DFT results

When FeNiTe₈Y₁₀ (space group P4/m) is calculated with MACE-MPA-0 (machine-learned potential) (remark: doubtful: the cell and its end members may not have kept one structure), the ΔH_mix relative to Y₅NiTe₄ (I4/m) and Y₅FeTe₄ (I4/m) is 0.665 meV/atom.